First-principles data

[HISS] monoclinic HfO₂, vacancy–H defect pair (Va_O–Hᵢ), on the O site with 4 Hf neighbours at a mean 2.20 Å, net spin 1 μB at charge 0 and 0 μB at charge -1, in a metastable form at charge 0 (remark: one charge is never the lowest (negative U); such values missed their lab check): vertical photoionization energy (electron release from charge -1) = 2.81 eV